Simulation summary

compound	symmetry	case	method	theoretical E<sub>g</sub> [eV]
BiMnSe3	P21/m	(010) surface, 5.5 Å film	HSE	0.0